First-principles data

the gas-phase dissociative ionization e⁻ + Ge(O)Me → GeO + CH3⁺ + 2 e⁻ was studied in r²SCAN-D4//ωB97X-D3(BJ) (remark: not checked against measurements), where its thermochemical onset at 0 K equals 10.77 eV.
wurtzite AlN with Mg on 25% of the cation sites and Ta on 12.5% of the cation sites ((0001) film at 0% biaxial strain, one quasi-random Al30Mg12Ta6N48 cell, single domain) was studied in r²SCAN+rVV10 (remark: this method missed its lab check), where its effective piezoelectric coefficient d33,f of a clamped film along the film normal equals 8.82 pm/V.
Within r²SCAN+rVV10, the etch step F(g) → F (on the site's own Ge), with the surface's Si-Si and Ge-F parted (the first reaction of F• near the Ge-Si back bond of (*Si)GeF3; once the site has reacted with 2 F2; Ge in place of the reacting Si atom) on Si(100)-(2×1) passivated with one F per dimer atom (two per dimer) (1.18 nm² cell) is found to have a ΔZPE of reaction (separated reactants → product) of 0.06 eV.
The reaction N-H* + InMe3 → N-InMe2* + CH4 (first ligand exchange) on α-cristobalite SiO2(101) functionalized with 4.9 NH2 groups per square nanometer (1.63 nm² cell) was studied in HSE06-D3(BJ)//r²SCAN+rVV10 (remark: the surface is metastable, as it has a lower form), where its calculated thin-slab band gap including surface states before the reaction equals 6.05 eV, its E_HOMO (slab, vs. vacuum, before reaction) equals -6.70 eV, its lowest unoccupied eigenvalue of the slab prior to the step (E_vac = 0) equals -0.64 eV, its calculated thin-slab E_g at the TS including surface states equals 4.58 eV, its calculated post-reaction bandgap of the thin slab with surface states included and any volatile product desorbed equals 5.11 eV and its E_HOMO (slab, vs. vacuum, after reaction, any gas product removed) equals -6.09 eV.
Within HSE06-D3(BJ)//r²SCAN+rVV10, the reaction N-H* + Ru(tmm)(CO)3 → N-Ru(CO)3(tmm·H)* (Ru(tmm)(CO)3 = tricarbonyl(trimethylenemethane)ruthenium) at a full inhibitor layer of 1,2,4-triazole (bound by triazole + NH2* → C2H2N3* + NH3; 3.4 per nm²), less one molecule per cell, on amorphous Si3N4 with surface densities of 4.3 NH2 and 4.3 NH per nm² (1.16 nm² cell) (remark: not checked against measurements; its edge-sharing tetrahedra may be unusually reactive; one patch of a glass that a learned potential made; the slab has a lower form) is found to have an energy of the transition state with respect to the separated reactants of 1.15 eV, an activation barrier from the adsorbed state of 1.95 eV, a ΔE_TS, inhibited minus uninhibited surface, each at its best site of 0.80 eV and a reaction energy from the separated reactants to the adsorbed products of 0.35 eV.
Within ωB97M-V without VV10//ωB97X-D3(BJ), gaseous RhClBr (name: bromochlororhodium) is found to have a total dipole moment of 0.25 D.
amorphous indium gallium zinc oxide (In:Ga:Zn = 4:1:1 in atomic ratio) with interstitial hydrogen (174-atom sample no. 6, Fermi level at the conduction band minimum, against ½H2) was studied in DD-PBE0 (remark: a learned potential made the glass; not checked against measurements), where its E_form (q = +1, most stable site) equals -1.53 eV and its formation energy at the most stable site in charge state -1 (hydride only at charge -1) equals 0.49 eV.
Within r²SCAN, the Σ7 (321)[-111] symmetric tilt grain boundary in fcc Au (pulled along its normal at 0 K with the lateral lattice held, 44-site bicrystal 5.1 Å across at its narrowest with boundaries 12 Å apart, 450 eV cutoff) (remark: not checked against measurements; usually a few % past an instability) is found to have an ideal strength in tension, taken as the highest normal stress of 10.3 GPa.
Molybdenum on the zirconium site in monoclinic zirconia (space group P21/c, No. 14) (charge +2, atom: O with 1 Mo at 1.83 Å and 2 Zr at 2.25 to 2.31 Å, 1.8 Å from the defect) was studied in r²SCAN, where its ground-state partial charge on oxygen from Bader analysis equals -1.09 e and its change in O Bader charge relative to the perfect crystal equals 0.21 e.
the isolated neutral Ti–W diatomic system (lowest electronic state found, the interaction energy over the bare nuclei's repulsion) was studied in scalar-relativistic r²SCAN (remark: not checked against measurements; r2SCAN's free Ti atom has a configuration that isn't the lowest in CCSD(T); lacks spin-orbit coupling, which matters here), where its Coulomb screening factor for atoms 1 Å apart equals 0.00534, its Coulomb screening factor for atoms 1.1 Å apart equals 0.00348, its Coulomb screening factor for atoms 1.2 Å apart equals 0.00221, its Coulomb screening factor for atoms 1.3 Å apart equals 0.00134, its Coulomb screening factor for atoms 1.4 Å apart equals 0.000753 and its Coulomb screening factor for atoms 1.5 Å apart equals 0.000361.
Within HISS, self-trapped holes (a peroxide at charge +2) in amorphous InGaZnO4 (on atoms within a few Å of an O site at the top of the valence band, originally bonded to Zn at 1.97 Å, Ga at 1.99 Å, In at 2.13 Å, Zn at 2.16 Å) (remark: a learned potential made the glass; not checked against measurements, and a related check on crystals missed; a single hole may be bound too weakly; one site in one model) is found to have an effective U of the defect of -1.61 eV.
Within ωB97M-V/SMD//B3LYP-D4, Si–N bond scission by NH4⁺/HF2⁻ in water for the Si(NH2)2(OH)-NHSiH3 cluster model of silicon nitride (3 further explicit waters, etchant at 1 mol/L, its parts already together, associative path) (remark: this method missed its lab check) is found to have an electronic energy of the adduct (third intermediate) referenced to the infinitely separated reactants of -127.8 kJ/mol, an electronic energy of TS4 (H transfer) relative to the separated reactants of -95.9 kJ/mol, an E_rel of intermediate 4 (adduct, electronic energy, zero at isolated reactants) of -101.2 kJ/mol, an electronic energy of the fifth transition state relative to the separated reactants (H transfer) of -83.1 kJ/mol, a ΔE_el(INT5, adduct) vs. separated reactants of -89.2 kJ/mol and an electronic energy of the sixth transition state relative to the separated reactants (Si-N breaks) of -77.2 kJ/mol.
Within r²SCAN+rVV10, the reaction Si-CH3 + NH3 → Si-NH2 + CH4 of one molecule with one Si-CH3 bond in porous OSG (SiCOH) network of composition Si27C18O45H54 with three Si atoms for every two methyl groups (at one 1.84 Å bond picked as typical, with the attacked Si bonded to 3 O and 1 C, and the leaving C to 3 H and 1 Si at angles of 111°, 111° and 112° to the bond) (remark: this method missed its lab check on reaction energies; the glass is a bond-switching model) is found to have a Δ_rG at 25 °C and gas partial pressures of 1 bar each, with the by-product released as a gas of -0.66 eV, a Δ_rG at 400 °C and gas partial pressures of 1 bar each, with the by-product released as a gas of -0.62 eV and a Δ_rG at 900 °C and gas partial pressures of 1 bar each, with the by-product released as a gas of -0.56 eV.
the aqueous equilibrium [Ti(OH)4(H2O)2] + HF ⇌ [TiF(OH)3(H2O)2] + H2O was studied in r²SCAN-D4/SMD//B3LYP-D4 with 12 explicit outer waters (remark: not checked against measurements, and ωB97M-V/SMD's mean absolute error on binding constants is 1.8 log units), where its log K at 25 °C equals 6.6.
Interstitial H in TiN (space group Fm-3m) (under 1 bar of H2, if no compound forms) was studied in RPBE on rescaled r²SCAN geometries (remark: not checked against measurements), where its log10 of the equilibrium concentration of dissolved H in atoms per host atom at 100 °C equals -37.4, its log10 of the equilibrium concentration of dissolved H in atoms per host atom at 400 °C equals -22.1 and its log10 of the equilibrium concentration of dissolved H in atoms per host atom at 800 °C equals -15.1.
Within ωB97M-V//r²SCAN+rVV10, the reaction BH2* → BH* + H* (decomposition of an adsorbed fragment; the group's H moves to a surface C atom that is two bonds from its site) at two neighbouring top atoms (C-BH2 and bare C) on otherwise H-terminated 4H-SiC(000-1) (0.98 nm² cell) (remark: r2SCAN+rVV10 missed its lab check on barriers) is found to have an energy barrier of 1.28 eV and a reverse activation barrier E_a(rev) of 1.30 eV.
Within r²SCAN+rVV10, SO2-adsorbed hydroxylated m-HfO2 (-111) surface, 2.3 bridging and 2.3 terminal OH groups/nm² (coverage 0.76 per nm², intact) is found to have a shortest O(adsorbate)-Hf(surface) bond length of 2.25 Å, a shortest S(adsorbate)-O(surface) bond length of 1.65 Å and a largest S-O bond length change upon adsorption of 0.073 Å.
Within r²SCAN on r²SCAN+rVV10 geometries, a slab model of the orthorhombic Pca21 Hf0.5Zr0.5O2 (001) surface (free-standing, 6 cation layers) (polar axis c, Hf and Zr in alternate planes, 1×2 cell, with 2 × (OH⁻ added on the positive face and H⁺ added on the negative face), doped with 1 Ti for Hf per 53 Å² cell, dopants in the middle layers) (remark: not checked against measurements) is found to have a doping reaction energy (reactant: rutile TiO2, by-product: monoclinic HfO2) of 0.219 eV per Ti.
Within r²SCAN, N on O's site in amorphous Ga-Zn oxide (Ga:Zn = 2:1) (charge 0, with N bonded to Ga at 1.86 Å, Ga at 1.93 Å, Zn at 1.96 Å) (remark: a learned potential made the glass) is found to have a net atomic charge of that N from Bader analysis of -1.16 e.
Within r²SCAN+rVV10, a metal–ferroelectric–metal stack (P4mm BaTiO3 (001) film, RhAl (001) electrodes with Rh termination, short-circuited) (16 cation planes thick, ending in TiO2 below and BaO above, CsCl-type RhAl strained to fit the film, abrupt single-domain model, polarized toward the top interface) (remark: not checked against measurements) is found to have an avg. out-of-plane polar cation–anion offset (bulk) of 0.14 Å.
Boron on the silicon sublattice at the (0001) stacking fault in TaSi2 (tantalum disilicide) (space group P6222, No. 180) (with a shift of 1/6[2-1-10]) was studied in PBEsol on r²SCAN geometries (remark: not checked against measurements), where its ΔE_seg (site adjacent to the fault plane, nearest position, negative = segregation favored) equals 0.139 eV and its ΔE_seg (most favorable site near the fault, negative = segregation favored) equals -0.010 eV.
Within rev-vdW-DF2, CH2CC(ads) → CHCC(ads) + H(ads) on the Ru(0001) surface is found to have a C-H separation at the saddle point for the dissociating bond of 1.55 Å, a ν_imag of the transition state (magnitude, slab frozen) of 868 1/cm, a q_Bader(ads) at the TS of -0.81 e and a ZPE(TS) − ZPE(reactant state) of -0.13 eV.
An O atom (bonded to 3 Ga; 2.83 Å from the defect) at an O vacancy (charge +2; the missing O was bonded to 1 In, 1 Ga and 2 Zn; nearest metals Zn at 1.7 Å, Zn at 2.1 Å, Ga at 2.3 Å, In at 2.7 Å and Zn at 3.1 Å) in amorphous In-Ga-Zn oxide (In:Ga:Zn = 1:1:4) was studied in HSE06 on r²SCAN geometries (remark: such values missed their lab check; a learned potential made the glass), where its C_Q(¹⁷O) equals 5.92 MHz.
a 3-atom palladium nucleus on the clean AlN(10-10) surface (unreacted with the surface) was studied in rev-vdW-DF2 (remark: the same calculation in r2SCAN+rVV10 missed its lab check), where its energy of the heaped or upright form less the flat-lying form equals 1.24 eV.
Within LAK on r²SCAN geometries, an O atom (bonded to 2 In and 2 Zn at 1.93 to 2.32 Å) in amorphous InGaZnO_x (In/Ga/Zn molar ratio 3/1/2) (defect-free, quenched sample 5) (remark: such values missed their lab check; a learned potential made the glass; the sign means little, as η is near 1) is found to have a C_Q(¹⁷O) of 2.57 MHz.
Within G0W0@r²SCAN + r²SCAN relaxation energies, indium on the yttrium site in trigonal yttrium oxyfluoride (remark: the host's gap may be too narrow; the carriers probably lie mostly on the host's atoms; not converged with the cell's size; not checked against measurements) is found to have an ε(0/2−) − E_v of 5.44 eV.
Zn on Sn's site in α-SnO (space group P4/nmm) was studied in HSE06 (remark: this method missed its lab check), where its single stable charge state of the dopant equals 0.00 e.
A Ga atom (bonded to 4 O at 1.81 to 1.87 Å) in amorphous InGaZnO_x (In/Ga/Zn molar ratio 1/1/2) (defect-free, quenched sample 4) was studied in LAK on r²SCAN geometries (remark: such values missed their lab check; a learned potential made the glass), where its C_Q(⁷¹Ga) equals -9.6 MHz.
Within r²SCAN (VASP), B on Ge's site at the intrinsic stacking fault on (111) in Ge (space group Fd-3m) (charge -1) is found to have a Bader charge of B at the site nearest the fault plane of -0.3 e, a minimum B–Ge separation for the site nearest the fault plane of 2.152 Å, a B off-site displacement (site nearest the fault plane) of 0.01 Å, a Bader charge on B in the bulk-like region far from the fault of -0.3 e, a d_min(B–Ge) far from the fault of 2.155 Å and an off-center displacement of B far from the fault of 0.00 Å.
Within PBEsol on rescaled r²SCAN geometries, a free-standing 0.74 nm thick (100) film of RhAl (space group Pm-3m) (5 atomic layers, both faces Al-terminated, 300 K, current along [011]) (remark: not checked against measurements; functionals differ widely on its moments) is found to have a ballistic-limit G/W (chemical potential shift Δμ = -0.2 eV) of 4.63 G₀/nm, a ballistic-limit G/W (chemical potential shift Δμ = -0.1 eV) of 5.95 G₀/nm, a ballistic-limit G/W (chemical potential shift Δμ = +0.1 eV) of 8.26 G₀/nm and a ballistic-limit G/W (chemical potential shift Δμ = +0.2 eV) of 11.0 G₀/nm.
Within HSE06, a Si dangling bond (backed by three C) near the interface of SiO2 on the polar faces of 4H-SiC (0.8 Å into the 4H-SiC from interface 1, the Si face, (0001), of 4H-SiC against SiO2, total charge 0, reaction: Si-H + H2O → Si-OH + H2) (remark: one path at one site in one model; not checked against measurements) is found to have a relative energy of the initial configuration (zero: neutral passivated defect alone + gaseous H2O) of -0.18 eV, an energy of the activated complex (ref. charge-neutral passivated site alone and free H2O) of 1.89 eV and an E_FS relative to isolated neutral passivated site + H2O(g) of -0.18 eV.
P-4m2 Si3Ge with 1.9×10²⁰ As atoms/cm³ occupying 1.56% of the Ge positions (ordered alloy, periodic array of neutral dopants, at the undoped r2SCAN lattice, no spin-orbit coupling) was studied in TASK on r²SCAN geometries (remark: the same calculation in HSE06 missed its lab check), where its optical effective mass of the undoped host in the rigid-band approximation at the same electron concentration equals 0.446 m_0 and its ħω_p (unscreened, undoped host in the RBA, equal electron density) equals 0.763 eV.